Calculated properties

With DFT (r2SCAN), we obtain for Ti4Ir2O (Fd-3m, no. 227) a nearest neighbours (Ti–O) of 2.16 Å and a nearest neighbours (Ti–Ir) of 2.57 Å.

Calculations on AgCuSnSe4 (Imma) with DFT (r2SCAN) yield a nearest neighbours (Cu–Se) of 2.51 Å, a nearest neighbours (Ag–Se) of 2.54 Å and a nearest neighbours (Sn–Se) of 2.66 Å.

Calculations on FrBe2F5 (C2, no. 5) with DFT (r2SCAN) yield a nearest neighbours (Be–F) of 1.49 Å and a nearest neighbours (Fr–F) of 3.03 Å.

With r²SCAN+rVV10, we obtain for RbK4Br5 (I4/mmm, no. 139) a nearest neighbours (K–Br) of 3.25 Å and a nearest neighbours (Rb–Br) of 3.31 Å.